DFT results

## the reaction Al(CH3)Cl* → AlCl* + CH3* on Rh(100)
harmonic transition-state theory on optB88-vdW//rev-vdW-DF2 results
remark: the same calculation in rev-vdW-DF2 missed its lab check on barriers; the saddle is mainly another motion than the bond's breaking
log10(k$_1$/s⁻¹), forward step, T = 200 °C: 9.1
log10(k$_1$/s⁻¹), forward step, T = 300 °C: 9.6
log10(k$_1$/s⁻¹), forward step, T = 400 °C: 9.9
log10(k$_{rev}$/s⁻¹) at 300 °C, per site at unit coverages: 6.4

## amorphous indium-zinc oxide (1:2 In:Zn), O atom (neighbours Zn at 2.01 Å (which has 5 O), Zn at 2.03 Å (4 O), Zn at 2.12 Å (4 O), In at 2.13 Å (6 O)), melt-quench model no. 7, without defects, 1 eV smearing, energy calibration from the experimental ZnO peak position
r²SCAN with half a core hole results
remark: not checked against measurements; a learned potential made the glass
O K-edge absorption cross section at the 1st of 3 peaks: 1.32 Mb
O K-edge absorption cross section at the 2nd of 3 peaks: 1.00 Mb
σ$_{peak}$ (O K-edge XAS, peak 3 of 3): 0.71 Mb

## single As vacancy near where HfO$_2$ meets the In-terminated (001) face of InAs, InAs side of interface 1 (upper cation-terminated (001) face, against HfO$_2$), 1.9 Å deep, coordinated by 4 In
HSE06 results
remark: one site in one model; one charge is only metastable; this method missed its lab check
defect transition level above the valence band of InAs for charge +2 → +3, without lattice relaxation after the transition: -0.38 eV
E(q = +3, geometry of q = +2) − E(q = +3, relaxed geometry): 0.70 eV
configuration coordinate displacement ΔQ for the +3/+2 transition: 9.9 amu^½ Å

## bare AlN(10-10), etch step SF4(g) → 2 F (each on 1 Al) + SF2 (on 1 N), with the surface's Al-N formed, and Al-N parted (SF4 breaking its S-F bond), 0.93 nm² cell
rev-vdW-DF2//r²SCAN+rVV10 results
remark: not checked against measurements; crowded by its periodic images
ΔE$_{rxn}$ from isolated reactants to product: -5.58 eV

## amorphous gallium-zinc oxide (1:1 Ga:Zn), Ga atom (neighbours O at 1.84, 1.84, 1.85 and 1.85 Å; nearest metal Zn at 2.89 Å; 4.41 Å from the defect) at an O vacancy holding one H (charge 0; as H on metal; the missing O was bonded to 1 Ga and 3 Zn; nearest metals Zn at 1.7 Å, Zn at 2.0 Å, Ga at 2.2 Å, Zn at 2.7 Å and Zn at 3.0 Å)
r2SCAN results
remark: a learned potential made the glass; it may ionize in a larger cell; this form is never the stable one in HSE06
s-orbital spin population in the atom's PAW sphere: 0.004 electrons
p-orbital spin population in the atom's PAW sphere: 0.002 electrons
l = 2 spin population in the atom's PAW augmentation sphere: 0.001 electrons

## amorphous InGaZnO4, O atom (bonded to 1 Ga and 2 Zn; 2.63 Å from the defect) at an O vacancy with one H 2.1 Å away (charge -1; as H on metal; the missing O was bonded to 1 Ga and 2 Zn; the metals nearest to the vacant site are Zn at 1.4 Å, Ga at 1.6 Å, Zn at 2.8 Å, Zn at 3.4 Å and Zn at 3.6 Å)
HSE06 on r²SCAN geometries results
remark: such values missed their lab check; a learned potential made the glass; metals trap two of the electrons, and in HSE06 such forms are almost never as stable as charge +1
¹⁷O QCC (C_Q): 5.90 MHz

## slab model of the orthorhombic Pca21 Hf$_{0.5}$Zr$_{0.5}$O$_2$ (100) surface (free-standing, 6 cation layers), polar axis c, Hf and Zr in alternate planes, 1×2 cell, bare, doped with 1 Ta for Hf and 1 N for O per 51 Å² cell, dopants in the outermost cation layer at the face with the lower vacuum level before doping
PBEsol on r²SCAN+rVV10 geometries results
remark: the same calculation in r2SCAN+rVV10 missed its lab check; the doped film is only metastable; the doped film is only metastable with the dopants in the middle
Ta segregation energy relative to the central layer of the film, negative for favorable segregation: -0.649 eV per Ta

## Ag(111) (clean surface), ordered monolayer of the phosphonic acid C12H24F3O3P (R-PO(OH)2 → RPO3H* + ½ H2, R = 12,12,12-trifluorododecyl), 3.47 molecules per square nanometre, with 1 in the computational cell
rev-vdW-DF2 results
remark: this kind of calculation missed its lab check; such tilts were far too large
polar angle of the tail axis measured from the substrate normal: 51 degrees

## single tungsten adatom at a close-packed step of Ta(110)
transition-state theory on PBEsol results
remark: the same calculation in r2SCAN+rVV10 missed its lab check on barriers
hopping rate per path along the step edge, at its foot, at 25 °C: 5.2 s⁻¹
hopping rate per path along the step edge, at its foot, at 100 °C: 1100 s⁻¹
hopping rate per path along the step edge, at its foot, at 250 °C: 480000 s⁻¹
hopping rate per path along the step edge, at its foot, at 400 °C: 1.4e+07 s⁻¹

## freestanding Hf$_{0.5}$Zr$_{0.5}$O$_2$ membrane with (100) faces and 6 cation layers, derived from the antipolar orthorhombic Pbca polymorph, planes indexed in a 10.0 × 5.2 × 5.1 Å lattice, alternating hafnium and zirconium planes, oxygen adatoms bound as peroxide at 2 per 27 Å² on each face
r²SCAN+rVV10 results
remark: not checked against measurements; the bare film is only metastable
adsorption energy per O atom as peroxide, relative to the bare film and O$_2$ (negative if favorable): 0.072 eV
ionisation energy minus that of the adsorbate-free film (taken from the bulk valence band edge, mean of both sides): 1.73 eV

## In diffusion along the coincidence interface between Rh (111) and the Al-terminated (0001) face of α-Al$_2$O$_3$, lattices matched 3:1 by surface cells, in-plane rotation 30°, Al$_2$O$_3$ lattice strained to fit by -2.2% and -2.2%
PBEsol results
remark: the same calculation in r2SCAN missed its lab check; an idealized interface; the cell's two interfaces act on each other across the thin layer
activation energy for diffusion along [$\bar{1}$01] (including any defect formation energy): 1.90 eV
activation energy for diffusion along [1$\bar{2}$1] (including any defect formation energy): 1.90 eV
activation energy in the easiest direction minus the bulk value: -1.87 eV
E$_a$,gb(min) − E$_a$,bulk + ΔE$_{seg}$: -2.20 eV

## a-In–Ga–Zn–O with cation ratio In:Ga:Zn = 1:3:6, O atom (bonded to 1 In, 1 Ga and 2 Zn; 3.04 Å from the defect) at an O vacancy holding one H (charge +1; as H on metal; the missing O was bonded to 1 Ga and 2 Zn; nearest metals Zn at 1.8 Å, Ga at 1.8 Å, Ga at 2.8 Å, Zn at 2.9 Å and Zn at 3.4 Å)
LAK on r²SCAN geometries results
remark: such values missed their lab check; a learned potential made the glass
¹⁷O QCC (C_Q): 1.48 MHz

## the reaction H2* → 2 H* on Ir(211) precovered with 1.8 CH2CHCH2 per nm², 1.09 nm² cell
rev-vdW-DF2 results
remark: this method missed its lab check on clean surfaces' barriers; the saddle is mainly another motion than the bond's breaking; the clean surface's value is doubtful
transition-state destabilization relative to the clean surface, both energies referenced to the gas (positive = less stable): 0.08 eV

## short-circuited V(110)/Hf$_{0.5}$Zr$_{0.5}$O$_2$(001)/V(110) capacitor with a polar Pca2_1 film, thickness 8 cation planes, chemically ordered alloy, bcc-V strained in plane to the ferroelectric, atomically sharp interfaces, monodomain, polarization with respect to the cubic fluorite phase
LDA on r²SCAN+rVV10 geometries results
remark: the same calculation in r2SCAN+rVV10 missed its lab check; includes any change in the interface's bonding
ΔΦ$_B$ for electrons (P away from electrode − P toward electrode): 0.34 eV

## amorphous gallium-zinc oxide (5:1 Ga:Zn), O atom (bonded to 3 Ga; 2.70 Å from the defect) at an O vacancy holding one H (charge +1; as H on metal; the missing O was bonded to 2 Ga and 1 Zn; nearest metals Ga at 2.0 Å, Ga at 2.0 Å, Zn at 2.6 Å, Ga at 3.1 Å and Ga at 3.3 Å)
r2SCAN results
remark: not checked against measurements; a learned potential made the glass; without the cell's charged background, about 0.2 eV higher per unit of positive charge; with the core hole its sign may differ
initial-state contribution to the O 1s binding energy shift from the average over O atoms in the defect-free film: 0.60 eV
ΔE$_B$(O 1s, initial state) with respect to the same site in the defect-free cell: 0.16 eV

## amorphous In-Ga-Zn oxide (In:Ga:Zn = 2:3:1), O atom (bonded to 1 In and 2 Ga; 3.39 Å from the defect) at interstitial H (charge +1; as a hydroxyl; nearest metals Ga at 2.4 Å, Ga at 2.6 Å, In at 2.7 Å, Ga at 2.8 Å and Ga at 3.0 Å)
r2SCAN results
remark: such values missed their lab check; a learned potential made the glass
¹⁷O QCC (C_Q): 5.25 MHz
quadrupole asymmetry parameter η: 0.04